DFT results

When In$_4$As$_3$P (P$\bar{4}$3m, cubic) (uniaxial strain ε = +0.75% along [001]) is calculated with DFT-PBE, the energy relative to the unstrained cell is 0.160 meV/atom and the uniaxial stress, positive in tension is 0.325 GPa.

We ran MACE-MPA-0 (machine-learned potential) on TiMoNb$_3$Ru$_5$ (Pm, monoclinic) (uniaxial strain ε = +3% along [100]) and found that its energy relative to the unstrained cell is 17.38 meV/atom and its uniaxial stress, positive in tension is 2.417 GPa.

When TiSn$_2$S$_6$ (P$\bar{3}$m1, trigonal) ((0001)-plane biaxial strain: -0.8%) is calculated with CHGNet 0.3.0+D3(BJ) (machine-learned potential), the energy relative to the unstrained cell is 0.929 meV/atom and the mean in-plane stress, positive in tension is -0.946 GPa.

We ran DFT-PBE on a 2D sheet of GeSb$_2$SeTe$_3$ (uniaxially strained by -1% along a shortest lattice vector) and found that its energy relative to the unstrained cell is 0.565 meV/atom and its uniaxial stress, positive in tension is -0.799 N/m.